Computed values

According to HSE06, B on Mg's site next to a vacancy of Mg in MgO (space group Fm-3m) (charge 0, spin 1/2, about Cs symmetry, nucleus: Mg with 6 O at 2.00 to 2.23 Å, 2.23 Å from the atom with the most spin) (remark: HSE06, which gave the structure, may spread the hole too far) has a quadrupole coupling eQVzz/h of ²⁵Mg of 6.02 MHz, a field-gradient asymmetry η of 0.07, a net spin on the atom (in its Voronoi cell) of 0.007 electrons, a net s spin on the atom (in its PAW sphere) of -0.002 electrons, a net p spin on the atom (in its PAW sphere) of 0.001 electrons and a net d spin on the atom (in its PAW sphere) of 0.003 electrons. According to DD-PBE0 on HSE06 geometries, Hf_Zr–Mg_Zr in baddeleyite (ZrO2) (charge -1, spin 1/2, about C1 symmetry, nucleus: Mg with 6 O at 2.02 to 2.24 Å, part of the defect, 2.18 Å from the atom with the most spin) (remark: this charge is never the stable one) has a quadrupole coupling eQVzz/h of ²⁵Mg of 4.90 MHz and a net spin on the atom (in its Voronoi cell) of -0.004 electrons. At the PBEsol on HSE06 geometries level, Mg_Al–N_O in alpha-Al2O3 (space group R-3c) (charge +1, spin 1/2, about C1 symmetry, nucleus: Mg with 5 O at 1.85 to 2.22 Å and 1 N at 2.15 Å, part of the defect, 2.15 Å from the atom with the most spin) shows a quadrupole coupling eQVzz/h of ²⁵Mg of -9.85 MHz and a net spin on the atom (in its Voronoi cell) of 0.012 electrons.